Computed values

According to PBE0-D3(BJ)//ωB97X-D3(BJ), the gas-phase ion-pair formation e⁻ + SnCl2(NEtMe) → SnCl2⁻ + NEtMe⁺ (rearranged) + e⁻ (remark: not checked against measurements) has a reaction threshold energy from thermochemistry at 0 K of 4.71 eV.